orthorhombic ZrMoGe(010) surface [Pnma] (5.3 Å slab) was studied in r2SCAN meta-GGA, where its electronic density of states near the Fermi level (within about 0.2 eV) equals 0.893 states/eV per atom.
Within HSE06 hybrid DFT, Pb3O4 [Pbam] is found to have a computed largest energy gap near the Fermi level of 1.774 eV and a computed gap between the highest occupied and lowest unoccupied levels of 1.774 eV. As measured, Pb3O4 (red lead, P42/mbc) has a band gap of 2.14 eV.
A sheet of Ti2SbTe2 [R-3m] (2 layers) was studied in r2SCAN+D3(BJ), where its work function φ equals 4.82 eV.
Within DFT (PBEsol), a neutral vacancy on the Au sublattice in tetragonal Ba3Pd4Au4 [I-42m] (33 atoms/cell) is found to have an electronic density of states near the Fermi level (within about 0.4 eV) of 0.270 states/eV per atom.
A neutral Si vacancy in CaAu6Si2 [P4/mmm] (36-atom cell, from the pure elements) was studied in PET-MAD-S 1.6 (machine-learned potential), where its ΔE_f equals 1.26 eV.
Within r2SCAN+rVV10, a Pd-on-Pt substitution (next to 4 Co and 8 Fe) in monoclinic Fe4CoPt3 [C2/m] (1 in every 12 substituted) (remark: doubtful: the cells may differ in a second way, such as a distortion that only some of them made, so their differences needn't come from the stated change) is found to have an energy of substitution of 0.31 eV.
The (10-10) surface of Sc3Pd2In3 [P-62m] (6.4 Å film) was studied in r2SCAN meta-GGA, where its nearest-neighbor distance averaged over all atoms equals 2.746 Å, its z_max − z_min of the slab's atomic positions equals 4.960 Å and its shortest interatomic distance d_min equals 2.699 Å.
tetragonal MgTi2CrIr2Al2 [P-4m2] was studied in DFT (PBEsol), where its cell parameter a equals 4.292 Å and its unit-cell edge length c equals 6.188 Å.
An In-on-Zn substitution in hexagonal Ta4ZnC2P [P-6m2] (1 in every 4 substituted) was studied in HSE06 hybrid DFT, where its electronic density of states near the Fermi level (within about 0.4 eV) equals 0.265 states/eV per atom.
tetragonal Ti6NbVCo8 [I4/mmm] was studied in DFT (PBEsol), where its electronic density of states near the Fermi level (within about 0.4 eV) equals 1.154 states/eV per atom, its spin polarization around the Fermi energy equals 12.65 %, its max. atomic spin moment m_s equals 1.166 Bohr magnetons and its excess enthalpy over a mechanical mixture of P4/mmm Ti3VCo4 and P4/mmm Ti3NbCo4 equals 16.10 meV per atom.
A sheet of SnI2O6F2 was studied in HLE16, where its electron affinity (EA) equals 5.64 eV.
monoclinic Fe5Ni7(100) surface [C2/m] (5.3 Å slab) was studied in WC, where its work function φ equals 4.47 eV.
monoclinic Na3Li2SbO5 [Cm] was studied in AM05 (remark: doubtful: it includes the strain energy of another functional's geometry), where its formation energy from the elements equals -1.58 eV per atom.
orthorhombic Ba2GaAsP(100) surface [Pmmn] (4.3 Å slab) was studied in DFT (PBEsol), where its work function φ equals 3.00 eV.
A neutral P vacancy (next to 1 Ga and 3 In) in In3GaP3As [Amm2] (32-atom cell) was studied in HLE16, where its computed gap between the highest occupied and lowest unoccupied levels equals 0.000 eV.
A S-on-Br substitution (next to 3 Mn) in rhombohedral MnFeBr4 [R-3m] (1 in every 16 substituted) was studied in rVV10, where its energy of substitution equals 1.04 eV.
Within DFT (PBEsol), a thin (10-10)-oriented layer of Y3Ni2CuAl3 (slab thickness of about 12 Å, surface indexed in the ordered cell) is found to have an electronic density of states near the Fermi level (within about 0.2 eV) of 0.803 states/eV per atom.
Within DFT (PBEsol), L12 VRh3(111) surface (4.3 Å slab) is found to have a work function φ of 5.05 eV.
orthorhombic CoPtNi4 [Cmmm] was studied in DFT (PBEsol), where its magnetic moment per atom equals 0.78 Bohr magnetons per atom.
Within r2SCAN+SOC, a neutral Se-on-Sn antisite in LaSnSe [I4/mmm] (30-atom cell, from the pure elements) (remark: doubtful: it includes the strain energy of another functional's geometry) is found to have a ΔE_f of -1.39 eV.
Fe4CoPd2Ni [P4mm] was studied in DFT (PBEsol), where its transverse wave speed c_T in a polycrystalline solid equals 2.960 km s⁻¹ and its elastic-constant Debye temperature T_D equals 430.3 K.
K2MnCl4Br2 [I4/mmm] was studied in r2SCAN+rVV10, where its max. atomic spin moment m_s equals 3.059 Bohr magnetons.
Within TM, a thin (0001)-oriented layer of Cr3N2 (approx. thickness 7 Å, C instead of the outermost N) is found to have a work function φ of 5.95 eV.
Within DFT (PBEsol), tetragonal Ru2Co2CuAl5(101) surface [P4/mmm] (11.6 Å slab) is found to have a work function φ of 4.12 eV.